Simulation summary

Within RPBE ΔSCF on r2SCAN+rVV10 geometries, a surface Ru atom (bonded to 9 Ru, and to 2 C of the adsorbate; 1.0 Å below the adsorbate-free surface's top heavy atom) beside intact adsorbed hexafluorobutadiene on Ru(0001) surface with a 1/4 ML p(2×2) oxygen adlayer in hcp hollow sites (surface coverage 0.99 nm⁻²) (remark: its lab check passed, but had no case like this; at best metastable, as a reacted form is lower; a bond of the surface opens) is found to have a Ru 3d5/2 BE (vs. EF, one-point calibration to experiment) of 279.82 eV and a Ru 3d5/2 binding energy shift relative to the substrate peak of -0.17 eV.